Calculated properties

As4Mg2SiSn [I-4], Va_Sn center, growth conditions most conducive to defect formation | r2SCAN+rVV10 with HSE06 band edges (remark: further charges may be stable) | E_f(q = +2, EF = E_VBM): 1.55 eV | E_f(q = +1, EF = E_VBM): 2.04 eV | E_f(q = 0, EF = E_VBM): 2.67 eV | E_f(q = -1, EF = E_VBM): 4.29 eV | E_f(q = -2, EF = E_VBM): 5.65 eV | E_f(q = -3, EF = E_VBM): 7.02 eV